DFT results

SevenNet-l3i5 (machine-learned potential) run on Gd2AsO2 in I4/mmm, no. 139 finished: lowest optical-branch frequency at the BZ center (negative for an imaginary mode) = 59.33 1/cm
r²SCAN run on BeCdSn2P4 in I-4, no. 82 (remark: without LO-TO splitting) finished: highest phonon wavenumber at q = 0 (without LO–TO splitting) = 517 1/cm
HSE run on MoZr2TiN4 in Pmm2, no. 25 finished: computed band-gap energy = 0.00 eV
GGA-PBEsol run on CaScPt2Ga2 in P-3m1 finished: lowest optical-branch frequency at the BZ center (negative for an imaginary mode) = 66.38 1/cm, basal-plane resistivity due to electron-phonon scattering at 300 K = 21.14 μΩ-cm, phonon-limited resistivity along the c axis at 300 K = 39.35 μΩ-cm, EPC constant λ = 0.530, 300 K electron mean free path = 4.887 nm
r²SCAN run on Fr2TlInCl6 in Fm-3m finished: orientationally averaged electronic relative permittivity ε_r,∞ = 3.154, directionally averaged long-wavelength refractive index = 1.776, birefringence (n_e − n_o) = 0.000
PET-OMAD-S (machine-learned potential) run on Ca2AuP in Fm-3m, no. 225 finished: average volume per atom = 21.8 Å³/atom
r²SCAN run on TiNbVW in F-43m, no. 216, +1.5% biaxial strain in the (001) plane, other dimensions held finished: mean nearest-neighbour distance = 2.771 Å, shortest V–neighbor distance in the first coordination shell = 2.771 Å, maximum distance from V to its first-shell neighbors = 2.771 Å
rVV10 run on h-BN, +3% shear strain between [11-20] and [1-100] finished: elastic strain energy = 8.623 meV atom⁻¹, shear stress τ = 10.17 GPa
DD-r2SCANH run on KB2BiO6 in R-3, no. 148 finished: computed direct gap E_g,dir = 5.178 eV
HSE run on SrW2O6 in C2/m, no. 12, -1.5% biaxial strain in the (001) plane finished: computed band-gap energy = 2.55 eV
GGA-PBEsol run on MgSO4 in F-43m, no. 216 finished: transverse wave speed c_T in a polycrystalline solid = 2.767 km/s, Debye temperature from elastic wave velocities = 345.0 K
r²SCAN run on LaInS2 in R-3m, no. 166 finished: Debye temperature from elastic wave velocities = 226.2 K